According to r²SCAN, S at the coincidence interface of Mo(110) with TiN(001) (one solute atom per 0.84 nm², matched at 12:10 surface cells, rotated by 26.2°, TiN strained by -1.9% and -4.1%) (remark: this method missed its lab check; an idealized interface, with no sites tried inside the TiN; the fracture surfaces are metastable) has a Rice-Wang strengthening energy per solute atom (positive = strengthening, negative = embrittling), solute remaining on the Mo surface of -1.70 eV and a work of separation with solute minus that without, per area (solute on the Mo side of the fracture) of -0.32 J m-2.